First-principles data

## Mg2Ge3O8 in R-3m
DFT (r2SCAN) results
E_f: -2.09 eV atom⁻¹

## Ag₂BeSiS₄ in I4̄
DFT (r2SCAN) results
E_f: -0.66 eV atom⁻¹

## K2Nb3Cl9 in C2/m
r2SCAN+rVV10 results
E_f: -1.83 eV atom⁻¹

## W₃B₂ in Cmmm
DFT (PBEsol) results
E_f: -0.33 eV atom⁻¹

## RuCdIn₂ in P4₂/mnm
r2SCAN+rVV10 results
E_f: -0.10 eV atom⁻¹

## Fe4Si in I4/m
DFT (r2SCAN) results
E_f: -0.12 eV atom⁻¹

## CuZn₂InSe₄ in I4̄2m
DFT (r2SCAN) results
E_f: -0.70 eV atom⁻¹

## Cs2PtAs2 in Cmcm
hybrid DFT (HSE06) results
E_f: -0.61 eV atom⁻¹

## Cu4TeSe3 in Pmn21
r2SCAN+rVV10 results
E_f: -0.12 eV atom⁻¹

## Ag₃PS₄ in Pmn2₁
DFT (r2SCAN) results
E_f: -0.27 eV atom⁻¹

## Ce₄Rh₄Si₃ in C2/c
DFT (r2SCAN) results
E_f: -0.99 eV atom⁻¹

## Fe5(PO4)4 in P-1
hybrid DFT (HSE06) results
E_f: -2.12 eV atom⁻¹

## ScTa₂S₆ in P3̄1m
r2SCAN+rVV10 results
E_f: -1.41 eV atom⁻¹

## ZnSnP₁₄ in Pnma
hybrid DFT (HSE06) results
E_f: -0.09 eV atom⁻¹

## Tl₂Hf(BO₃)₂ in R3̄m
r2SCAN+rVV10 results
E_f: -2.51 eV atom⁻¹

## Cu₂MgO₄ in I4₁/a
hybrid DFT (HSE06) results
E_f: -1.02 eV atom⁻¹